DFT results

We ran r²SCAN+rVV10 shifted to the HSE06 gap on Rb2Ag2NpS4 in C2/m and found that its n(589 nm) nearly ⊥ ab is 2.35, its refractive index along the b axis at 589 nm is 2.60 and its n (λ = 589 nm, E at 10° to a) is 2.89.
We ran r²SCAN+U shifted to the HSE06 gap on Ca3Mn2W2O12 in No. 1 and found that its n (λ = 589 nm, E at 40° to a) is 2.18, its n(589 nm) at 35° from c is 2.32 and its n (λ = 589 nm, E at 54° to a) is 2.34.
When Li3Ca2IrO6 in C2/m is calculated with r²SCAN shifted to the HSE06 gap, the n (λ = 589 nm, E at 36° to a) is 0.83, the RI at 589 nm (vibration direction 44° from b) is 1.36 and the RI at 589 nm (vibration direction 46° from b) is 1.67.
We ran r²SCAN+rVV10 shifted to the HSE06 gap on Li2C2O2N8·4H2O in P-1 and found that its n (λ = 589 nm, E at 52° to a) is 1.47, its RI at 589 nm (vibration direction 39° from b) is 1.86 and its n(589 nm) at 26° from c is 1.89.
We ran r²SCAN shifted to the HSE06 gap on Na3PtSc3O8 in No. 166 and found that its index of refraction at 589 nm for light polarized perpendicular to the c-axis is 2.05 and its real part of the refractive index for E ∥ c at 589 nm is 1.86.
When Na4CoPd3O8 in No. 12 is calculated with r²SCAN+U shifted to the HSE06 gap, the n (λ = 589 nm, E at 31° to a) is 2.45, the refractive index along the b axis at 589 nm is 3.15 and the n(589 nm) at 57° from c is 3.71.
We ran r²SCAN+rVV10 shifted to the HSE06 gap on TlNpH2Br8 in No. 2 and found that its RI at 589 nm (vibration direction 34° from b) is 2.25, its n (λ = 589 nm, E at 47° to a) is 2.35 and its n (λ = 589 nm, E at 57° to a) is 2.47.
We ran r²SCAN shifted to the HSE06 gap on Sm2SeO6 in P21/c and found that its n(589 nm) at 3° from c is 1.94, its refractive index at 589 nm for light polarized almost perpendicular to the bc plane is 1.97 and its refractive index along the b axis at 589 nm is 1.98.
When MoO3 (Pnma) is measured, the refractive index is 2.3. When MoO3 in Pc is calculated with r²SCAN+rVV10 shifted to the HSE06 gap, the n(589 nm) for E ⊥ bc is 2.36, the real part of the refractive index for E ∥ c at 589 nm is 2.57 and the refractive index along the b axis at 589 nm is 2.72.
When Cs4Hg3Cl10 in No. 139 is calculated with r²SCAN+rVV10 shifted to the HSE06 gap, the index of refraction at 589 nm for light polarized perpendicular to the c-axis is 2.02 and the real part of the refractive index for E ∥ c at 589 nm is 2.01.
When PIO4 in No. 15 is calculated with r²SCAN shifted to the HSE06 gap, the refractive index along the b axis at 589 nm is 1.70, the n(589 nm) at 43° from c is 2.12 and the n (λ = 589 nm, E at 41° to a) is 2.18.
We ran r²SCAN+rVV10 shifted to the HSE06 gap on AuBr in P42/ncm and found that its index of refraction at 589 nm for light polarized perpendicular to the c-axis is 2.65 and its real part of the refractive index for E ∥ c at 589 nm is 2.50.